Simulation summary

PBEsol ΔSCF on r2SCAN+rVV10 geometries predicts that a surface Ti atom (bonded to 8 Si, and to Br of the adsorbate; 0.1 Å above the adsorbate-free surface's top heavy atom; one of 2 alike) beside reacted Br2 (split into 2 × Br (on Ti)) on bare C54-TiSi2(001) (coverage 0.64 per nm²) (remark: its lab check passed, but had no case like this; the thin slab distorts; the surface is metastable, as it has a lower form; other products may be lower) has a binding energy offset of the titanium 2p3/2 photoemission peak from the substrate's own peak of 0.82 eV. r2SCAN ΔSCF on r2SCAN+rVV10 geometries gives a surface Ti atom (bonded to 5 N, and to N of the adsorbate; 0.2 Å above the adsorbate-free surface's top heavy atom) beside the adsorbed product of the step SiH2(NHtBu)2 → SiH2(NHtBu)* + NHtBu* on bare TiN(100) (coverage 0.86 per nm²) (remark: its lab check passed, but had no case like this; the program warned about the relaxation's electronic state; the product may have lower forms) a binding energy offset of the titanium 2p3/2 photoemission peak from the substrate's own peak of 0.54 eV, a ΔBE_initial(Ti 2p3/2) vs. substrate peak of 0.55 eV and a final-state contribution to the Ti 2p3/2 core-level shift relative to the substrate peak of -0.01 eV. HSE06 ΔSCF on r2SCAN+rVV10 geometries predicts that a surface Ti atom (bonded to 5 O, and to O of the adsorbate; 0.7 Å below the adsorbate-free surface's top heavy atom) beside intact adsorbed SiMe3(OMe) on clean (101)-oriented anatase-type TiO$_{2}$ surface (coverage 0.86 per nm²) (remark: its lab check passed, but had no case like this; less sure, as electrons probably drifted into a level that the hole pulls down; less sure for a transition metal in a compound) has a binding energy offset of the titanium 2p3/2 photoemission peak from the substrate's own peak of 0.04 eV. PBEsol ΔSCF on r2SCAN+rVV10 geometries gives a Ti atom (in I3Ti; bonded to 3 I, and to 2 O of the surface) of reacted TiI4 (split into I3Ti (on Hf and O) and I (on Hf)) on clean monoclinic HfO$_{2}$($\bar{1}$11) surface (coverage 0.76 per nm²) (remark: not checked against measurements; other products may be lower; less sure, as electrons probably drifted into a level that the hole pulls down; less sure for a transition metal in a compound) a core-level Ti 2p3/2 binding-energy shift (relative to Ti bonded to 4 I in gaseous titanium tetraiodide) of -0.86 eV. PBEsol ΔSCF on r2SCAN+rVV10 geometries predicts that a Ti atom (in Cl3Ti; bonded to 3 Cl, and to As of the surface) of the adsorbed product of the step TiCl4 → TiCl3* + Cl* on bare GaAs(110) (coverage 0.74 per nm²) (remark: not checked against measurements; the product may have lower forms; less sure, as electrons probably drifted into a level that the hole pulls down; less sure for a transition metal in a compound) has an E$_{B}$(Ti 2p3/2) − E$_{B}$(Ti 2p3/2 of Ti bonded to 4 Cl in gas-phase TiCl$_{4}$) of -3.59 eV. PBEsol ΔSCF on r2SCAN+rVV10 geometries gives a Ti atom (in Cl3Ti; bonded to 3 Cl, and to P of the surface) of the adsorbed product of the step TiCl4 → TiCl3* + Cl* on pristine InP (110) facet (coverage 0.68 per nm²) (remark: not checked against measurements; the product may have lower forms; less sure, as electrons probably drifted into a level that the hole pulls down; less sure for a transition metal in a compound) an E$_{B}$(Ti 2p3/2) − E$_{B}$(Ti 2p3/2 of Ti bonded to 4 Cl in gas-phase TiCl$_{4}$) of -3.49 eV.